First-principles data

crystal	symmetry	functional	result
RbKPtC2	P3m1	r2SCAN shifted to the HSE06 gap+SOC	refractive index n (λ → ∞) 2.58; electronic part of the relative permittivity (εel) 6.66; optical constant n at 589 nm 3.09; birefringence Δn at long wavelengths 1.581; double refraction for 589 nm light 2.564; photon energy at which the direct absorption coefficient reaches 1 μm⁻¹ 1.43 eV
Cs₄K₃LiBr₈	R3̄m	r2SCAN+rVV10 shifted to the HSE06 gap	refractive index n (λ → ∞) 1.65; electronic part of the relative permittivity (εel) 2.71; optical constant n at 589 nm 1.67; birefringence Δn at long wavelengths 0.008; double refraction for 589 nm light 0.009; constringence 37
CrMoO₄	I4₁md	r2SCAN+U shifted to the HSE06 gap	refractive index n (λ → ∞) 2.71; electronic part of the relative permittivity (εel) 7.32; optical constant n at 589 nm 3.14; birefringence Δn at long wavelengths 0.068; double refraction for 589 nm light 0.043; photon energy at which the direct absorption coefficient reaches 1 μm⁻¹ 1.88 eV
PtIn₆Ga₂O₈	Fm3̄m	r2SCAN shifted to the HSE06 gap	refractive index n (λ → ∞) 2.48; electronic part of the relative permittivity (εel) 6.14; optical constant n at 589 nm 2.71; photon energy at which the direct absorption coefficient reaches 1 μm⁻¹ 1.64 eV; computed offset of the absorption onset above the band gap 0.06 eV; photon energy at which the direct absorption coefficient reaches 10 μm⁻¹ 2.79 eV
Fr₂KSbBr₆	Fm3̄m	r2SCAN+rVV10 shifted to the HSE06 gap	refractive index n (λ → ∞) 1.91; electronic part of the relative permittivity (εel) 3.65; optical constant n at 589 nm 1.99; constringence 14; photon energy at which the direct absorption coefficient reaches 1 μm⁻¹ 3.60 eV; computed offset of the absorption onset above the band gap 0.00 eV
SrCaGe2N4	I-4	r2SCAN shifted to the HSE06 gap	refractive index n (λ → ∞) 2.23; electronic part of the relative permittivity (εel) 4.97; optical constant n at 589 nm 2.30; birefringence Δn at long wavelengths 0.099; double refraction for 589 nm light 0.100; constringence 25
β-Hf₂O(PO₄)₂	-	r2SCAN shifted to the HSE06 gap	refractive index n (λ → ∞) 1.74; electronic part of the relative permittivity (εel) 3.03; optical constant n at 589 nm 1.76; birefringence Δn at long wavelengths 0.111; double refraction for 589 nm light 0.120; constringence 56
Rb₂Ag₂ZrSeS₃	P1	r2SCAN+rVV10 shifted to the HSE06 gap	refractive index n (λ → ∞) 2.22; electronic part of the relative permittivity (εel) 4.91; optical constant n at 589 nm 2.34; birefringence Δn at long wavelengths 0.064; double refraction for 589 nm light 0.075; constringence 13
Cs₃VCl₇	P4/mbm	r2SCAN+U+rVV10 shifted to the HSE06 gap	refractive index n (λ → ∞) 1.85; electronic part of the relative permittivity (εel) 3.42; optical constant n at 589 nm 2.01; birefringence Δn at long wavelengths 0.005; double refraction for 589 nm light 0.014; photon energy at which the direct absorption coefficient reaches 1 μm⁻¹ 2.18 eV
LiLaIn₂Cl₆	C2/m	r2SCAN+rVV10 shifted to the HSE06 gap	refractive index n (λ → ∞) 1.96; electronic part of the relative permittivity (εel) 3.85; optical constant n at 589 nm 2.03; birefringence Δn at long wavelengths 0.029; double refraction for 589 nm light 0.032; constringence 19
Na₅CrBr₈	Cmmm	r2SCAN+U+rVV10 shifted to the HSE06 gap	refractive index n (λ → ∞) 1.77; electronic part of the relative permittivity (εel) 3.13; optical constant n at 589 nm 1.82; birefringence Δn at long wavelengths 0.010; double refraction for 589 nm light 0.013; constringence 17
NaMnMoF₆	P3̄1c	r2SCAN+U shifted to the HSE06 gap	refractive index n (λ → ∞) 1.51; electronic part of the relative permittivity (εel) 2.29; optical constant n at 589 nm 1.53; birefringence Δn at long wavelengths 0.040; double refraction for 589 nm light 0.042; constringence 61
MgV₄O₁₀	Pm	r2SCAN+U shifted to the HSE06 gap	refractive index n (λ → ∞) 2.26; electronic part of the relative permittivity (εel) 5.12; optical constant n at 589 nm 2.41; birefringence Δn at long wavelengths 0.195; double refraction for 589 nm light 0.299; photon energy at which the direct absorption coefficient reaches 1 μm⁻¹ 2.60 eV
LaGaF₆	R3̄m	r2SCAN shifted to the HSE06 gap	refractive index n (λ → ∞) 1.53; electronic part of the relative permittivity (εel) 2.35; optical constant n at 589 nm 1.54; birefringence Δn at long wavelengths 0.017; double refraction for 589 nm light 0.018; constringence 110
double perovskite Ba₂ScNbO₆	-	r2SCAN shifted to the HSE06 gap	refractive index n (λ → ∞) 2.11; electronic part of the relative permittivity (εel) 4.47; optical constant n at 589 nm 2.17; constringence 28; photon energy at which the direct absorption coefficient reaches 1 μm⁻¹ 4.47 eV; computed offset of the absorption onset above the band gap 0.24 eV
C11H19NO	P-1	r2SCAN+rVV10 shifted to the HSE06 gap	refractive index n (λ → ∞) 1.66; electronic part of the relative permittivity (εel) 2.75; optical constant n at 589 nm 1.69; birefringence Δn at long wavelengths 0.265; double refraction for 589 nm light 0.328; constringence 22
Gd₂O₂(CN₂)	P3̄m1	r2SCAN shifted to the HSE06 gap	refractive index n (λ → ∞) 1.99; electronic part of the relative permittivity (εel) 3.98; optical constant n at 589 nm 2.04; birefringence Δn at long wavelengths 0.309; double refraction for 589 nm light 0.339; constringence 35
K₅Eu₂Si₄O₁₃F	P2₁/m	r2SCAN shifted to the HSE06 gap	refractive index n (λ → ∞) 1.58; electronic part of the relative permittivity (εel) 2.51; optical constant n at 589 nm 1.60; birefringence Δn at long wavelengths 0.039; double refraction for 589 nm light 0.046; constringence 44
CaFe₂NpO₆	P1	r2SCAN+U shifted to the HSE06 gap	refractive index n (λ → ∞) 2.32; electronic part of the relative permittivity (εel) 5.39; optical constant n at 589 nm 2.32; birefringence Δn at long wavelengths 0.191; double refraction for 589 nm light 0.722; photon energy at which the direct absorption coefficient reaches 1 μm⁻¹ 1.79 eV
LiCaGaP₂	C2/m	r2SCAN shifted to the HSE06 gap	refractive index n (λ → ∞) 2.86; electronic part of the relative permittivity (εel) 8.19; optical constant n at 589 nm 3.24; birefringence Δn at long wavelengths 0.143; double refraction for 589 nm light 0.161; photon energy at which the direct absorption coefficient reaches 1 μm⁻¹ 1.83 eV
C₄H₁₀I₃NZr	P1̄	r2SCAN+rVV10 shifted to the HSE06 gap	refractive index n (λ → ∞) 1.99; electronic part of the relative permittivity (εel) 3.96; optical constant n at 589 nm 2.09; birefringence Δn at long wavelengths 0.098; double refraction for 589 nm light 0.140; constringence 12
PaPu₂O₈	P1	r2SCAN shifted to the HSE06 gap	refractive index n (λ → ∞) 2.16; electronic part of the relative permittivity (εel) 4.65; optical constant n at 589 nm 2.26; birefringence Δn at long wavelengths 0.046; double refraction for 589 nm light 0.054; photon energy at which the direct absorption coefficient reaches 1 μm⁻¹ 2.51 eV
C3H9Cl2CuNO2	P21/c	r2SCAN+rVV10 shifted to the HSE06 gap	refractive index n (λ → ∞) 1.64; electronic part of the relative permittivity (εel) 2.68; optical constant n at 589 nm 1.66; birefringence Δn at long wavelengths 0.125; double refraction for 589 nm light 0.139; constringence 37
InAsO₄	I4₁/a	r2SCAN shifted to the HSE06 gap	refractive index n (λ → ∞) 1.96; electronic part of the relative permittivity (εel) 3.83; optical constant n at 589 nm 2.00; birefringence Δn at long wavelengths 0.033; double refraction for 589 nm light 0.034; constringence 32
Na₃Ti₂VTe₆	C2/m	r2SCAN+rVV10 shifted to the HSE06 gap	refractive index n (λ → ∞) 3.54; electronic part of the relative permittivity (εel) 12.5; optical constant n at 589 nm 3.11; birefringence Δn at long wavelengths 1.113; double refraction for 589 nm light 0.313; photon energy at which the direct absorption coefficient reaches 1 μm⁻¹ 0.68 eV
MgZnS2	Cm	r2SCAN shifted to the HSE06 gap	refractive index n (λ → ∞) 2.12; electronic part of the relative permittivity (εel) 4.49; optical constant n at 589 nm 2.19; birefringence Δn at long wavelengths 0.022; double refraction for 589 nm light 0.027; constringence 22
MnWN2	Pbcm	r2SCAN shifted to the HSE06 gap	refractive index n (λ → ∞) 3.56; electronic part of the relative permittivity (εel) 12.7; optical constant n at 589 nm 4.54; birefringence Δn at long wavelengths 0.240; double refraction for 589 nm light 0.440; photon energy at which the direct absorption coefficient reaches 1 μm⁻¹ 1.88 eV
Rb6HCl2F3	C2/m	r2SCAN+rVV10 shifted to the HSE06 gap	refractive index n (λ → ∞) 1.53; electronic part of the relative permittivity (εel) 2.34; optical constant n at 589 nm 1.55; birefringence Δn at long wavelengths 0.011; double refraction for 589 nm light 0.013; constringence 42
Fr₂MnBr₄	P2₁/m	r2SCAN+U+rVV10 shifted to the HSE06 gap	refractive index n (λ → ∞) 1.75; electronic part of the relative permittivity (εel) 3.05; optical constant n at 589 nm 1.78; birefringence Δn at long wavelengths 0.011; double refraction for 589 nm light 0.011; constringence 34
NiGa₂S₄	C2	r2SCAN shifted to the HSE06 gap	refractive index n (λ → ∞) 2.41; electronic part of the relative permittivity (εel) 5.82; optical constant n at 589 nm 2.60; birefringence Δn at long wavelengths 0.122; double refraction for 589 nm light 0.170; photon energy at which the direct absorption coefficient reaches 1 μm⁻¹ 2.59 eV
Ca₂TaVO₆	P1̄	r2SCAN+U shifted to the HSE06 gap	refractive index n (λ → ∞) 2.14; electronic part of the relative permittivity (εel) 4.58; optical constant n at 589 nm 2.27; birefringence Δn at long wavelengths 0.172; double refraction for 589 nm light 0.356; constringence 6.7
CdGaAsS	R3m	r2SCAN shifted to the HSE06 gap	refractive index n (λ → ∞) 2.81; electronic part of the relative permittivity (εel) 7.90; optical constant n at 589 nm 3.15; birefringence Δn at long wavelengths 0.120; double refraction for 589 nm light 0.138; photon energy at which the direct absorption coefficient reaches 1 μm⁻¹ 1.45 eV